First-principles data

Zn4Cd2SOTe4 (space group C2) by SevenNet-0+D3(BJ) (machine-learned potential) -> lowest optical-branch frequency at the BZ center (negative for an imaginary mode) 27.53 1/cm
Hf2Nb2CN3 (space group P4mm) by DFT (r2SCAN) -> volume per atom 11.4 A^3/atom
AlMn2Si (space group Immm) by optB88-vdW+SOC -> total magnetic moment per atom 0.96 μB/atom
BeSrSbH (space group P3m1) by DFT (PBEsol) -> theoretical band-gap energy 1.38 eV